At the ωB97M-V//ωB97X-D3(BJ) level, the reactant complex of the gas-phase reaction Hf(CH3)2Cp2 + Si(OH)(CH3)(OSiH3)2 → Hf(OSi(CH3)(OSiH3)2)(CH3)Cp2 + CH4 (singlet; second reactant: a molecular model of a silanol beside a methyl; surface modeled: a low-k organosilicate) (remark: not checked against measurements) shows an enthalpy at 298 K with respect to the infinitely separated reactants of -29.6 kJ mol⁻¹.
According to r²SCAN-D4//ωB97X-D3(BJ), the gas-phase complex formed between HF and cyclic OSiH2OSiH2 before they react to yield HOSiH2OSiH2F (singlet; second reactant: a molecular model of a siloxane ring of two Si; surface modeled: silica) (remark: not checked against measurements) has an enthalpy at 298 K with respect to the infinitely separated reactants of -30.8 kJ mol⁻¹.
At the PW6B95-D3(BJ)//ωB97X-D3(BJ) level, the entrance-channel complex of the gas-phase RuCl2(CO)2 + HCl → RuHCl3(CO)2 oxidative addition (singlet spin state) (remark: not checked against measurements) shows an enthalpy at 298 K with respect to the infinitely separated reactants of -59.8 kJ mol⁻¹.
According to PW6B95-D3(BJ)//ωB97X-D3(BJ), the reactant complex of the gas-phase ligand exchange Ti(CH3)Cl3 + AlH3 → TiHCl3 + AlH2(CH3) (singlet) (remark: not checked against measurements) has an enthalpy at 298 K with respect to the infinitely separated reactants of -86.7 kJ mol⁻¹.
At the PW6B95-D3(BJ)//ωB97X-D3(BJ) level, the product complex of the gas-phase protolysis Rh(Me-amd)(CO)2 + HCl → RhCl(CO)2 + HMe-amd (singlet; HMe-amd: N,N'-dimethylacetamidine, Me-amd: N,N'-dimethylacetamidinate) (remark: not checked against measurements) shows an enthalpy at 298 K with respect to the infinitely separated reactants of -131.4 kJ mol⁻¹.
At the PBE0-D3(BJ)//ωB97X-D3(BJ) level, the reactant complex of the gas-phase ligand exchange Ir(MeCp)(chd) + Al(CH3)3 → Ir(CH3)(chd) + Al(MeCp)(CH3)2 (singlet; chd: 1,3-cyclohexadiene) (remark: not checked against measurements) shows an enthalpy at 298 K with respect to the infinitely separated reactants of -26.7 kJ mol⁻¹.
According to PW6B95-D3(BJ)//ωB97X-D3(BJ), an intermediate of the gas-phase ligand exchange TiCpCl3 + Al(CH3)3 → Ti(CH3)CpCl2 + Al(CH3)2Cl (singlet, with both the reactant and the product bonds) (remark: not checked against measurements) has an enthalpy at 298 K with respect to the infinitely separated reactants of -14.9 kJ mol⁻¹.
According to PW6B95-D3(BJ)//ωB97X-D3(BJ), the reactant complex (RC) for the insertion reaction AlF3 + SiF2 → Al(SiF3)F2 in the gas phase (singlet spin state) (remark: not checked against measurements) has an enthalpy at 298 K with respect to the infinitely separated reactants of -44.7 kJ mol⁻¹.
According to PBE0-D3(BJ)//ωB97X-D3(BJ), the product complex of the gas-phase silylation RhCl(CO)2 + Si2H6 → Rh(SiH3)(CO)2 + SiH3Cl (singlet) (remark: not checked against measurements) has an enthalpy at 298 K with respect to the infinitely separated reactants of -139.2 kJ mol⁻¹.
At the ωB97M-V//ωB97X-D3(BJ) level, the entrance-channel complex of the gas-phase MoCl4 + Si2H6 → Mo(SiH3)2Cl4 oxidative addition (in the S = 1 spin state) (remark: not checked against measurements) shows an enthalpy at 298 K with respect to the infinitely separated reactants of -14.1 kJ mol⁻¹.
At the r²SCAN-D4//ωB97X-D3(BJ) level, an intermediate in the gas-phase ligand-exchange reaction Pt(CH2CHCH2)2 + SiH2Cl2 → Pt(CH2CHCH2)Cl + SiH2ClCH2CHCH2 (S = 0, its only reacting bonds being the original Pt–C and the newly formed Pt–Cl) (remark: not checked against measurements) shows an enthalpy at 298 K with respect to the infinitely separated reactants of 23.6 kJ mol⁻¹.
At the r²SCAN-D4//ωB97X-D3(BJ) level, the reactant complex of the gas-phase oxidative addition Ir(EtCp) + H2O → IrH(EtCp)(OH) (in the S = 1 spin state) (remark: not checked against measurements; strong spin-orbit coupling is left out) shows an enthalpy at 298 K with respect to the infinitely separated reactants of -89.2 kJ mol⁻¹.
At the PBE0-D3(BJ)//ωB97X-D3(BJ) level, the product complex of the gas-phase reaction RuCp2 + SiF(OSiH3)3 → RuCpF + Si(OSiH3)3(cyclo[CHCHCHCHCH]) (singlet; second reactant: a molecular model of a fluoride; surface modeled: silica) (remark: not checked against measurements) shows an enthalpy at 298 K with respect to the infinitely separated reactants of 205.9 kJ mol⁻¹.
At the PW6B95-D3(BJ)//ωB97X-D3(BJ) level, the reactant complex of the gas-phase ligand exchange TiCpCl3 + Al(CH3)3 → Ti(CH3)CpCl2 + Al(CH3)2Cl (singlet spin state) (remark: not checked against measurements) shows an enthalpy at 298 K with respect to the infinitely separated reactants of -41.2 kJ mol⁻¹.
At the PW6B95-D3(BJ)//ωB97X-D3(BJ) level, the reactant complex of the gas-phase ligand exchange Cu(Me-amd) + SiH3N(CH3)2 → Cu(N(CH3)2) + SiH3N(C(CH3)(NCH3))(CH3) (singlet; Me-amd: N,N'-dimethylacetamidinate) (remark: not checked against measurements) shows an enthalpy at 298 K with respect to the infinitely separated reactants of -110.8 kJ mol⁻¹.
According to PBE0-D3(BJ)//ωB97X-D3(BJ), the reactant-side complex (Si(OCH3)3(CH2CH2CH3) + HOSiH2OSiH2OH → Si(OCH3)2(CH2CH2CH3)(OSiH2OSiH2OH) + CH3OH, gas phase) (singlet; second reactant: a molecular model of a pair of neighbouring silanols; surface modeled: silica) (remark: not checked against measurements) has an enthalpy at 298 K with respect to the infinitely separated reactants of -61.3 kJ mol⁻¹.
At the r²SCAN-D4//ωB97X-D3(BJ) level, the reactant complex of the gas-phase ligand exchange Ru(Me-amd)2(CO)2 + AlH3 → RuH(Me-amd)(CO)2 + AlH2(Me-amd) (singlet; Me-amd: N,N'-dimethylacetamidinate) (remark: not checked against measurements) shows an enthalpy at 298 K with respect to the infinitely separated reactants of -118.2 kJ mol⁻¹.
According to r²SCAN-D4//ωB97X-D3(BJ), the reactant complex of the gas-phase reaction H2O + Si(O)(OSiH3)2 → Si(OH)2(OSiH3)2 (singlet; second reactant: a molecular model of a silanone, which is an Si=O; surface modeled: silica) (remark: not checked against measurements) has an enthalpy at 298 K with respect to the infinitely separated reactants of -90.1 kJ mol⁻¹.
According to PBE0-D3(BJ)//ωB97X-D3(BJ), an intermediate of the gas-phase oxidative addition Cu(hfac) + Si2H6 → Cu(SiH3)2(hfac) (singlet, with both the old and the new bonds; hfac: hexafluoroacetylacetonate) (remark: not checked against measurements) has an enthalpy at 298 K with respect to the infinitely separated reactants of -104.2 kJ mol⁻¹.
At the r²SCAN-D4//ωB97X-D3(BJ) level, the reactant complex of the gas-phase insertion NbBr5 + SiCl2 → Nb(SiBrCl2)Br4 (singlet) (remark: not checked against measurements) shows an enthalpy at 298 K with respect to the infinitely separated reactants of -68.7 kJ mol⁻¹.
At the PBE0-D3(BJ)//ωB97X-D3(BJ) level, the reactant adduct in the vapor-phase protolysis step ZnCl2 + HCOOH → Zn(HCOO)Cl + HCl (singlet spin state) (remark: not checked against measurements) shows an enthalpy at 298 K with respect to the infinitely separated reactants of -80.1 kJ mol⁻¹.
At the r²SCAN-D4//ωB97X-D3(BJ) (ωB97X-V for some structures) level, the reactant complex of the gas-phase reaction Ru(cymene) + Si(NH2)4 → RuH(NHSi(NH2)3)(cymene) (triplet; second reactant: a molecular model of an amino group; surface modeled: silicon nitride; cymene: p-cymene) (remark: not checked against measurements) shows an enthalpy at 298 K with respect to the infinitely separated reactants of -125.0 kJ mol⁻¹.
According to PW6B95-D3(BJ)//ωB97X-D3(BJ), an intermediate in the gas-phase ligand-exchange reaction TaCl5 + AlI3 → TaCl4I + AlClI2 (singlet, with both the reactant and the product bonds) (remark: not checked against measurements) has an enthalpy at 298 K with respect to the infinitely separated reactants of -93.5 kJ mol⁻¹.
At the r²SCAN-D4//ωB97X-D3(BJ) level, the reactant complex of the gas-phase ligand exchange Pt(MeCp)(CH3)3 + AlI3 → Pt(MeCp)(CH3)2I + Al(CH3)I2 (singlet spin state) (remark: not checked against measurements) shows an enthalpy at 298 K with respect to the infinitely separated reactants of -94.1 kJ mol⁻¹.